{"formula": "Cu2Ge", "sg": "P4/nmm", "xc": "r²SCAN+rVV10", "remark": "doubtful: it includes the strain energy of another functional's geometry", "energy relative to the Fm-3m structure [meV/atom]": -88.64}
{"formula": "Ni3Cu5", "sg": "P4mm", "xc": "r2SCAN meta-GGA", "volume [Å³/atom]": 11.0}